r2SCAN+rVV10 gives the etch step Cl2(g) → Cl (on the site's neighbour Si and the site's own Sn) + Cl (on the site's own Sn), with the surface's Si-Sn (the named bond) parted (the first reaction of Cl2 near the Sn-Si back bond of (*Si)2SnCl2; once the site has reacted with 1 Cl2; Sn in place of the reacting Si atom) on Si(100)-(2×1), with one Cl on each dimer atom (1.18 nm² cell) (remark: includes the strain of a crowded layer) a TS bond distance of the Cl–Cl bond cleaved in the reaction of 2.08 angstrom.